Q: What does PBEsol give for a neutral yttrium antisite on the manganese site in yttrium manganese germanide (Y3Mn2Ge7) [P2/m] (24-atom simulation cell)?
A: The D(E) averaged from about 0.4 eV below to about 0.4 eV above EF is 0.524 states/eV per atom, the spin polarization near the Fermi level is -4.45 %, the total magnetization of the cell is 1.671 μ_B and the highest spin magnetic moment among all atomic sites is 1.625 μ_B.

Q: What does PBEsol give for an indium-for-aluminum substitution (site 2 of 2) in hafnium niobium aluminum carbide (Hf4Nb2Al3C3) [C2/c] (1 in every 6 substituted)?
A: The D(E) averaged from about 0.4 eV below to about 0.4 eV above EF is 0.345 states/eV per atom.

Task: estimate the HSE06 result for TiAl3 intermetallic [R-3m].
Answer: D(E) averaged from about 0.4 eV below to about 0.4 eV above EF 0.368 states/eV per atom

Task: estimate the LDA result for TaCo3 [I4/mmm].
Answer: D(E) averaged from about 0.4 eV below to about 0.4 eV above EF 1.315 states/eV per atom

Q: What does HSE06 give for a ruthenium-for-rhodium substitution (site 1 of 4) in Mg2Rh9Zn intermetallic [P4/mmm] (1 in every 36 substituted)?
A: The D(E) averaged from about 0.4 eV below to about 0.4 eV above EF is 0.680 states/eV per atom.

Task: estimate the BEEF-vdW result for a neutral tantalum antisite on the tungsten site in Ta2WMo2 intermetallic [Fmm2] (35-atom simulation cell).
Answer: D(E) averaged from about 0.4 eV below to about 0.4 eV above EF 0.653 states/eV per atom

Task: estimate the PBEsol result for V8Ga2C3N3 [P-3m1].
Answer: D(E) averaged from about 0.4 eV below to about 0.4 eV above EF 0.601 states/eV per atom

Task: estimate the PBEsol result for a neutral missing platinum atom (site 1 of 4) in Fe2Pt9Zn intermetallic [P4/mmm] (48-atom simulation cell).
Answer: D(E) averaged from about 0.4 eV below to about 0.4 eV above EF 0.892 states/eV per atom, spin polarization near the Fermi level -20.73 %, total magnetization of the cell 33.34 μ_B and highest spin magnetic moment among all atomic sites 3.253 μ_B

Task: estimate the HSE06 result for Mg7Au2In intermetallic [I4/mmm].
Answer: D(E) averaged from about 0.4 eV below to about 0.4 eV above EF 0.337 states/eV per atom

Q: What does r2SCAN+SOC give for a neutral missing molybdenum atom in titanium molybdenum germanide (TiMoGe4) [C2/m] (36-atom simulation cell)?
A: The D(E) averaged from about 0.4 eV below to about 0.4 eV above EF is 0.456 states/eV per atom.

Q: What does LDA give for Al substituting for Sn (4-fold site) in SnS [Amm2] (4.17% Al)?
A: The D(E) averaged from about 0.4 eV below to about 0.4 eV above EF is 0.122 states/eV per atom.

Q: What does r²SCAN give for Bi substituting for V in CV2 [P-3m1] (16.7% Bi)?
A: The D(E) averaged from about 0.4 eV below to about 0.4 eV above EF is 0.544 states/eV per atom.

Q: What does HSE06 give for tantalum niobium silicide (TaNb4Si3) [C2/c]?
A: The D(E) averaged from about 0.4 eV below to about 0.4 eV above EF is 0.410 states/eV per atom.

Q: What does PBEsol+SOC give for molybdenum nitride (MoN) [P63/mmc]?
A: The D(E) averaged from about 0.4 eV below to about 0.4 eV above EF is 0.433 states/eV per atom.

Q: What does PBEsol give for a neutral Ni vacancy (site 2 of 2) in Ni4Ag3In3 [P-3m1] (30-atom cell)?
A: The D(E) averaged from about 0.4 eV below to about 0.4 eV above EF is 0.573 states/eV per atom.

Q: What does HSE06 give for ScHf3Al8 intermetallic [Cm]?
A: The D(E) averaged from about 0.4 eV below to about 0.4 eV above EF is 0.277 states/eV per atom.

Task: estimate the PBEsol result for a hafnium-for-titanium substitution (7-fold site) in titanium telluride (Ti5Te4) [I4/m] (1 in every 15 substituted).
Answer: D(E) averaged from about 0.4 eV below to about 0.4 eV above EF 0.814 states/eV per atom

Task: estimate the PBEsol result for a neutral missing yttrium atom in Y2Cu2Ga intermetallic [C2/m] (35-atom simulation cell).
Answer: D(E) averaged from about 0.4 eV below to about 0.4 eV above EF 0.720 states/eV per atom

Task: estimate the HSE06 result for a vanadium-for-hafnium substitution in hafnium tantalum boride (HfTaB4) [P6/mmm] (1 in every 4 substituted).
Answer: D(E) averaged from about 0.4 eV below to about 0.4 eV above EF 0.193 states/eV per atom, spin polarization near the Fermi level 4.64 %, total magnetization of the cell 1.939 μ_B and highest spin magnetic moment among all atomic sites 1.686 μ_B

Q: What does r²SCAN give for calcium iridium copper germanide (Ca2Ir4CuGe3) [C222]?
A: The D(E) averaged from about 0.4 eV below to about 0.4 eV above EF is 0.362 states/eV per atom.

Q: What does r2SCAN+SOC give for Nb2Mn3Rh intermetallic [P63/mmc]?
A: The D(E) averaged from about 0.4 eV below to about 0.4 eV above EF is 1.007 states/eV per atom.

Task: estimate the LDA result for Ti2Pd3Te8Se2 [P3m1].
Answer: D(E) averaged from about 0.4 eV below to about 0.4 eV above EF 0.621 states/eV per atom

Q: What does HSE06 give for a neutral missing iridium atom (site 2 of 3) in strontium iridium germanide (Sr2Ir5Ge4) [Fmmm] (33-atom simulation cell)?
A: The D(E) averaged from about 0.4 eV below to about 0.4 eV above EF is 0.313 states/eV per atom.

Q: What does HSE03 give for a neutral missing sulfur atom in aluminum tin sulfide (AlSnS2) [R-3m] (28-atom simulation cell)?
A: The D(E) averaged from about 0.4 eV below to about 0.4 eV above EF is 0.115 states/eV per atom.